Task: estimate the LAK result for tetragonal Ni₇CuN₂ (P4/mmm, No. 123).
Answer: net magnetization 0.3 Bohr magnetons per atom